DFT results

crystal & case & theory & remark & result \\
\hline
amorphous SiO2 surface with Si-CH3 species at an areal density of 4.1 nm⁻² & Cl atom (in Cl3Zr; bonded to Zr; one of 3 alike) of reacted ZrCl4 (split into Cl3Zr (on O) and Cl (on Si)), surface coverage 0.69 nm⁻² & PBEsol ΔSCF on r2SCAN+rVV10 geometries & its lab check passed, but had no case like this; one small patch, and a learned potential made the glass; other products may be lower & BE(Cl 2p3/2) relative to E_vac of the surface prior to adsorption (single-line experimental calibration) 204.52 eV \\
Al2O3 (amorphous, 7.2 surface F per nm²) & Cl atom (bonded to 2 Al of the surface) of reacted HfCl4 (split into Cl3Hf (on F and O) and Cl (on Al)), surface coverage 0.90 nm⁻² & r2SCAN ΔSCF on r2SCAN+rVV10 geometries & its lab check passed, but had no case like this; one small patch, and a learned potential made the glass; the surface is metastable, as it has a lower form; other products may be lower & BE(Cl 2p3/2) relative to E_vac of the surface prior to adsorption (single-line experimental calibration) 205.79 eV \\
Mo(110) with half a monolayer of O adsorbed at three-fold hollows in a (2×1) pattern & Cl atom (in Cl4Mo; bonded to Mo; one of 2 alike) of reacted MoCl5 (split into Cl4Mo (on Mo and O) and Cl (on Mo)), surface coverage 0.89 nm⁻² & PBEsol ΔSCF on r2SCAN+rVV10 geometries & its lab check passed, but had no case like this; other products may be lower & BE(Cl 2p3/2) relative to the Fermi edge with single-line experimental calibration 197.71 eV \\
clean (111) surface of iridium & Cl atom (bonded to Mo) of intact adsorbed MoCl5, surface coverage 0.98 nm⁻² & RPBE ΔSCF on r2SCAN+rVV10 geometries & its lab check passed, but had no case like this; may be in another magnetic state; a charge-transfer final state, so the main line may lie higher & BE(Cl 2p3/2) relative to the Fermi edge with single-line experimental calibration 197.31 eV \\